Calculations on Li2BeSiTe4 [I-4] (at 4 GPa) with HISS yield an average volume per atom of 24.7 A^3/atom.
Calculations on Hf$_{3}$Se$_{2}$Te$_{4}$ [P-3m1] with rVV10 yield a formation enthalpy of -0.92 eV per atom.
With DFT-r2SCAN, we obtain for SrAl$_{2}$C$_{2}$ [P-3m1] an average volume per atom of 14.1 A^3/atom.
Calculations on Sr2CuGe [Amm2] with OFR2 yield a mean density of states in a window of roughly ±0.2 eV centred on E$_{F}$ of 0.594 states/eV per atom and an avg. Fermi velocity v$_{F}$ of 3.398 10⁵ m/s.
Calculations on SrLuCo$_{4}$Ge$_{4}$ [Cmmm] with DFT-HSE06 yield a polycrystalline longitudinal sound velocity of 5.311 km s⁻¹, an aggregate shear-wave velocity V$_{S}$ of 3.183 km s⁻¹ and a Debye characteristic temperature from elastic data of 416.9 K.
With DFT-PBEsol, we obtain for Ruddlesden-Popper Sr$_{3}$Fe$_{2}$O$_{6}$ (remark: not the ground state) an average volume per atom of 13.2 A^3/atom.
With DFT-HSE06, we obtain for MgTl$_{2}$SiSe$_{4}$ [I-42m] a formation enthalpy of -0.75 eV per atom.
With DFT (LDA), we obtain for SrK$_{2}$SiS$_{3}$Se [P1] a computed VBM–CBM gap of 2.63 eV.
With DFT-r2SCAN, we obtain for TaNb$_{2}$MoP$_{4}$ [P3m1] a computed VBM–CBM gap of 0.00 eV.
Calculations on SrTe [P6$_{3}$/mmc] with DFT-r2SCAN yield an a-axis lattice constant of 4.665 angstrom, a cell length c of 8.114 angstrom, a ρ of 4.673 g/cm^3 and an average distance from each atom to its closest neighbor of 3.372 angstrom. Experimentally, SrTe (rock-salt, Fm-3m) has a density of 4.83 g/cm³.
With HISS, we obtain for AlB$_{2}$ [P6/mmm] (+1% uniaxial strain along [0001]) a frequency of the lowest Γ-point optical mode (negative values denote imaginary frequencies) of 304.3 cm^-1.
Calculations on ScAl$_{4}$N$_{5}$ [I-4m2] (-1.5% uniaxial strain along [100]) with DFT-PBEsol yield an average volume per atom of 11.1 A^3/atom.
With DFT-r2SCAN, we obtain for Na2SiP2 [Ibam] an effective mass of electrons of 0.65 m0.
Calculations on LiMgSeCl [R3m] with DFT-r2SCAN yield an average volume per atom of 24.1 A^3/atom.
Calculations on MgCdSeS [Pc] with PET-OMat-S+D3(BJ) (machine-learned potential) yield a bulk modulus of 45 GPa.
Calculations on BaFeRhP2 [I-4m2] with PET-OMat-S (machine-learned potential) yield an elastic modulus C$_{44}$ of 36.97 GPa, a Poisson's ratio (Voigt–Reuss–Hill average) of 0.248, a polycrystalline longitudinal sound velocity of 4.781 km s⁻¹, an aggregate shear-wave velocity V$_{S}$ of 2.767 km s⁻¹ and a Debye characteristic temperature from elastic data of 341.2 K.